Simulation summary

monoclinic ZrO₂, Cl(O)–Fᵢ complex, charge +1, spin 1/2, on the O site with 3 Zr at a mean 2.09 Å, about C1 symmetry, nucleus: O with 3 Zr at 2.05 to 2.16 Å, 4.6 Å from the atom with the most spin; DFT-HSE06 (remark: this charge is never the stable one); ¹⁷O principal hyperfine coupling constant (smallest in magnitude) -0.42 MHz; ¹⁷O principal hyperfine coupling constant (middle by magnitude) -0.47 MHz; oxygen-17 hyperfine interaction tensor eigenvalue farthest from zero -19.0 MHz; core-polarization contribution to the ¹⁷O isotropic hyperfine coupling constant 5.24 MHz
HfZrO₄ [#7], point defect Sc(Hf), polar orthorhombic phase, Hf and Zr in alternate (001) planes, charge 0, spin 1/2, about C1 symmetry, nucleus: O with 2 Zr at 2.04 to 2.14 Å and 1 Hf at 2.15 Å, 2.77 Å from the atom with the most spin; DFT-HSE06 (remark: a lower, rearranged state exists); ¹⁷O principal hyperfine coupling constant (smallest in magnitude) -0.66 MHz; ¹⁷O principal hyperfine coupling constant (middle by magnitude) -0.75 MHz; oxygen-17 hyperfine interaction tensor eigenvalue farthest from zero -13.8 MHz; core-polarization contribution to the ¹⁷O isotropic hyperfine coupling constant 3.43 MHz